| compound | case | theory | remark | result |
|---|---|---|---|---|
| decomposition of adsorbed Ru(CO)4 to adsorbed Ru(CO)3 and CO over the ruthenium (0001) surface with 3.9 preadsorbed CO per square nanometer | surface cell area 1.02 nm² | optB88-vdW//rev-vdW-DF2 | the same calculation in rev-vdW-DF2 missed its lab check on clean surfaces' barriers; the barrier may be far too high, as the top wasn't joined to the reactant; no saddle, as the path falls straight to the products | energy of the proposed path's top relative to the gas-phase reactant -3.67 eV |
| reaction MoH2(EtCp)2* → MoH2(EtCp)* + (EtCp)* on Mo(110) precovered with 9.1 CO per nm² | surface cell area 1.75 nm² | optB88-vdW//rev-vdW-DF2 | the same calculation in rev-vdW-DF2 missed its lab check on clean surfaces' barriers; the barrier may be far too high, as the path may not begin at the reactant's lowest pose; the barrier may be far too high, as the top wasn't joined to the reactant; no saddle, as the path falls straight to the products | energy of the proposed path's top relative to the gas-phase reactant -2.04 eV |
| surface reaction Al(CH3)2Cl* → Al(CH3)2* + Cl* on IrAl (110), Al/Ir-terminated, carrying 7.8 Cl per nm² beforehand | surface cell area 1.02 nm² | RPBE//rev-vdW-DF2 | the layer rearranges into a higher form than its reference, and a lower one may exist; no saddle was found on the path | energy of the proposed path's top relative to the gas-phase reactant 3.98 eV |
| the reaction Al(CH3)2Cl* → Al(CH3)Cl* + CH3* on Al/Rh-terminated RhAl(110) precovered with 15.8 Rh per nm² | 1.01 nm² cell | RPBE//rev-vdW-DF2 | no saddle, as the path falls straight to the products; the top lies below the separated reactants or products | energy of the proposed path's top relative to the gas-phase reactant -1.18 eV |
| Ru(CO)5* dissociation to Ru(CO)4* and CO* on the Al-terminated RuAl(100) surface at a precoverage of 22.3 Ru nm⁻² | surface cell area 1.61 nm² | optB88-vdW//rev-vdW-DF2 | the same calculation in rev-vdW-DF2 missed its lab check on clean surfaces' barriers; the program warned about an electronic state; the search may have missed a lower arrangement of the layer; no saddle was found on the path | energy of the proposed path's top relative to the gas-phase reactant -5.65 eV; energy of the proposed path's top less that on the clean surface, both relative to the gas -3.62 eV |
| reaction I2* → 2 I* on Ru/Si-terminated CsCl-type RuSi(110) | - | r2SCAN+rVV10//rev-vdW-DF2 | the same calculation in rev-vdW-DF2 missed its lab check; no saddle, as the path falls straight to the products; a reactant or product has no intact minimum | energy of the proposed path's top relative to the gas-phase reactant -1.26 eV |
| the reaction SiH3N(CH3)2* → SiH2N(CH3)2* + H* on Si-terminated CoSi2(111) precovered with 5.4 Co per nm² | 1.12 nm² cell | optB88-vdW//rev-vdW-DF2 | the same calculation in rev-vdW-DF2 missed its lab check on clean surfaces' barriers; no saddle was found on the path | energy of the proposed path's top relative to the gas-phase reactant -2.84 eV |
| elementary step *SiBr3N(CH3)2 → *SiBr2N(CH3)2 + *Br over Sc/Si-terminated ScSi(010) (lattice parameters ordered c < a < b) | - | rev-vdW-DF2 | this method missed its lab check; it probably has a faster way to split; no saddle, as the path falls straight to the products; a reactant or product has no intact minimum; further bonds break past the saddle | energy of the proposed path's top relative to the gas-phase reactant -1.42 eV |
| the reaction Rh(C2H4)2(Cp)* → Rh(C2H4)2* + (Cp)* on Rh(211) precovered with 11.2 H per nm² | 1.78 nm² cell | optB88-vdW//rev-vdW-DF2 | the same calculation in rev-vdW-DF2 missed its lab check on clean surfaces' barriers; no saddle, as the path falls straight to the products | energy of the proposed path's top relative to the gas-phase reactant -1.87 eV |
| formation of Al(CH3)2* and CH3* from Al(CH3)3* on the Al/Co-terminated (110) facet of CoAl already carrying 17.6 Co adatoms per nm² | surface cell area 0.91 nm² | rev-vdW-DF2 | this method missed its lab check on clean surfaces' barriers; no saddle, as the path falls straight to the products; a reactant or product has no intact minimum; DFT didn't follow the whole path; further bonds break past the saddle | energy of the proposed path's top relative to the gas-phase reactant -1.06 eV |
| the reaction PtF6* → PtF5* + F* on Si-terminated PtSi(011) (axes b < a < c) precovered with 5.7 Cl per nm² | 1.58 nm² cell | optB88-vdW//rev-vdW-DF2 | the same calculation in rev-vdW-DF2 missed its lab check on clean surfaces' barriers; the surface itself rearranges; the layer rearranges into a higher form than its reference, and a lower one may exist; any barrier to entering the layer is left out; no saddle, as the path falls straight to the products; further bonds break past the saddle | energy of the proposed path's top relative to the gas-phase reactant -4.58 eV |
| dissociation of Ir(acac)(CO)2* into Ir(CO)2* and acac* on Ir(211) holding 4.4 Al adatoms per nm² | 1.82 nm² cell, acac: acetylacetonate | r2SCAN+rVV10//rev-vdW-DF2 | the same calculation in rev-vdW-DF2 missed its lab check on clean surfaces' barriers; no saddle, as the path falls straight to the products | energy of the proposed path's top relative to the gas-phase reactant -4.49 eV |